DFT results

We ran DFT-PBEsol on AlInAsSb(11-20) surface [R3m, No. 160] (4.4 Å thick film) and found that its electron affinity (EA) is 3.8 eV.
When the (100) surface of Zn3SSe2 [Cmc21] (11.7 Å film) is calculated with HSE06@PBE, the electron affinity (EA) is 3.4 eV.
We ran DFT-PBEsol on the (110) surface of MgCdSe2 [Pmn21] (7.6 Å film) and found that its electron affinity (EA) is 4.5 eV.
When HfSnS3(010) surface [Pnma, No. 62] (5.5 Å thick film) is calculated with HSE06@PBE, the electron affinity (EA) is 3.7 eV.